DFT results

## Zr(CH3O)(MeCp)(CH3) adsorbed on Al-terminated D023-ZrAl3(110)
rev-vdW-DF2 results
length of the C–O bond in the adsorbed state: 1.43 Å